Calculated properties

[ωB97X-D3(BJ)] the gas-phase ligand exchange NiHCl + AlH3 → NiH2 + AlH2Cl (remark: a ground state's spin is unsure): Ni-H distance (new bond in the first product) = 1.54 Å, Ni-H Mayer bond order (new bond in the first product) = 0.93, Hirshfeld charge on the Ni in the first product = 0.29 e